First-principles data

- full-Heusler MnRh2Sb (Fm-3m): hybrid DFT (HSE06) (remark: doubtful: the cell is unstable against strain in DFT) K0 177 GPa
- CrGa2Te4 (P-3m1): hybrid DFT (HSE06) DOS within ~0.2 eV of EF 0.242 states/eV per atom, spin polarisation in the vicinity of the Fermi level 55.70 %, highest spin magnetic moment among all atomic sites 3.891 Bohr magnetons
- C2GeSi2 (R-3m): TM DOS within ~0.2 eV of EF 0.190 states/eV per atom
- Ge3SeS5 (R3), on the lattice of Pt3SeS5: rVV10 lowest Γ-point phonon frequency excluding acoustic modes (imaginary reported as negative) 87.21 cm⁻¹